1. LaYAl2O6 (Imm2), neutral Al-on-Y antisite, 40-atom cell, from the pure elements: DFT-r2SCAN formation enthalpy 4.41 eV
2. RuRhAl2 (Pm, monoclinic), neutral ruthenium vacancy (site 1 of 3), pure-element reservoirs, 24-atom supercell: DFT-PBE formation enthalpy 1.32 eV